Simulation summary

When Cu2TaO3 in P2/c is calculated with r2SCAN, the energy above competing phases is 43 meV/atom, the cohesive energy is 5.93 eV/atom and the states at Fermi level is 0.05 per eV per atom.
When LaAu2InO4 in P-1, No. 2 is calculated with r2SCAN, the energy above competing phases is 85 meV/atom and the states at Fermi level is 0.06 per eV per atom.
When W7Si3 in P4/nmm, No. 129 is calculated with r2SCAN, the energy above competing phases is 5 meV/atom and the states at Fermi level is 0.33 per eV per atom.
When TiNb4Te2S6 in P63/mmc, No. 194 is calculated with r2SCAN, the energy above competing phases is 40 meV/atom and the states at Fermi level is 0.34 per eV per atom.